Calculations on MoCl5 adsorbed on chlorinated monoclinic HfO2(-111), with 2.3 terminal Cl and 6.9 bridging Cl per nm² (coverage 0.76 per nm², intact) with ωB97M-V//r2SCAN+rVV10 (remark: not checked against measurements) yield an adsorption energy, defined as E(adsorbate/surface) − E(surface) − E(free adsorbate) of -0.65 eV.
Calculations on SiH3CH3 adsorbed on Si-terminated TaSi2(10-12) precovered with 7.9 Br per nm² (1.53 nm² cell) with r2SCAN+rVV10//rev-vdW-DF2 (remark: the same calculation in rev-vdW-DF2 missed its lab check on clean surfaces; the surface itself rearranges; an adsorbed state may be short-lived; the layer has a lower arrangement that the search missed; may include a further rebuilding of the surface) yield an energy of adsorption (negative = exothermic) of -0.27 eV.